Calculated properties

Task: estimate the PBEsol on HSE06 geometries result for a regular As-As bond with added H (charge +1; 1.4 Å into the In0.5Ga0.5As from the interface; nearest its centre are H at 0.6 Å, As at 1.9 Å and As at 2.3 Å) in a stack of Al2O3/As-terminated In0.5Ga0.5As(001) (remark: atoms' shifts narrowly missed their lab check; one small model of the interface; the alloy is an ordered stand-in).
Answer: initial-state As 3d binding-energy shift caused by the defect (one atom 1.9 Å from the defect's centre) 0.15 eV, initial-state As 3d binding-energy shift caused by the defect (one atom 2.3 Å from the defect's centre) 0.08 eV, initial-state In 3d binding-energy shift caused by the defect (one atom 2.8 Å from the defect's centre) 0.20 eV, initial-state Al 2p binding-energy shift caused by the defect (one atom 3.1 Å from the defect's centre) 0.38 eV, initial-state O 1s binding-energy shift caused by the defect (one atom 3.1 Å from the defect's centre) 0.44 eV and initial-state Ga 2p binding-energy shift caused by the defect (one atom 3.1 Å from the defect's centre) 0.05 eV